Computed values

Within r2SCAN+U, NiGe(OH)₆ (P2₁, No. 4) (species: H2O) is found to have a mean energy to give off all its H2O of 0.71 eV per molecule and a mass that it can give off as H2O of 23.2 %.